First-principles data

DFT (PBEsol) run on 2H-silicon carbide, +2.4% axial strain in the [1-100] direction finished: mean lateral strain ε_lat = -0.328 %
DFT (PBE) run on Ge3 In4 O14 Si1 in R-3m, -3% axial strain in the [1-100] direction finished: mean lateral strain ε_lat = 1.048 %
DFT (PBEsol) run on N2 Ti1 Zr1 in P4/mmm, -1.5% axial strain in the [001] direction finished: mean lateral strain ε_lat = 0.234 %
DFT (PBEsol) run on KLaTi2O6 in I-42m, -1% uniaxial strain along [001] finished: mean lateral strain ε_lat = 0.301 %